Calculated properties

At the DFT-r2SCAN level, Y₂Cu₃Ga₅ (Ibam) shows a maximum ρλ over the transport axes of 15.3 ×10⁻¹⁶ Ω m².
According to DFT-r2SCAN, NbPt₄ (Imma) has a maximum ρλ over the transport axes of 24.2 ×10⁻¹⁶ Ω m².
At the DFT-r2SCAN level, BaPd₂SnSb (P4/nmm) shows a maximum ρλ over the transport axes of 26.8 ×10⁻¹⁶ Ω m².
According to DFT-r2SCAN, HfFeZn₂ (Cmcm) has a maximum ρλ over the transport axes of 15.7 ×10⁻¹⁶ Ω m² and a transport spin polarization of 46 %.
According to r2SCAN+rVV10, Ca₃In₃SnBi₂ (P6̄2m) has a maximum ρλ over the transport axes of 35.7 ×10⁻¹⁶ Ω m².
According to DFT-r2SCAN, Sc₆Mg₅Zn (Cmmm) has a maximum ρλ over the transport axes of 18.4 ×10⁻¹⁶ Ω m² and a transport spin polarization of 2 %.
According to DFT-r2SCAN, CaCuGe₃ (C2/m) has a maximum ρλ over the transport axes of 54.8 ×10⁻¹⁶ Ω m².
According to DFT-r2SCAN, Y₂Cu₅Al₅ (Pmmm) has a maximum ρλ over the transport axes of 16.4 ×10⁻¹⁶ Ω m².